{"compound": "IrLa2Ba", "space_group": "R-3m", "method": "TM", "remark": "doubtful", "avg. Fermi velocity vF [10⁵ m/s]": 2.877}
{"compound": "CoLiSi2O6", "space_group": "R3", "method": "CHGNet 0.3.0 (machine-learned potential)", "C44 [GPa]": 92.36, "polycrystalline Poisson's ratio ν (Hill average)": 0.285, "polycrystalline longitudinal sound velocity [km/s]": 8.599, "transverse sound velocity vt of the polycrystalline aggregate [km/s]": 4.714, "Debye temperature (elastic) [K]": 777.1}
{"compound": "Nb3TaAs4", "space_group": "P21/m", "system": "under 3 GPa pressure", "method": "r2SCAN meta-GGA", "mean atomic volume [Å³ per atom]": 18}
{"compound": "Heusler Co2TiGe", "method": "r2SCAN meta-GGA", "electronic density of states near the Fermi level (within about 0.4 eV) [states/eV per atom]": 0.217, "spin polarization near EF [%]": 93.92, "largest atomic spin magnetic moment [Bohr magnetons]": 1.181}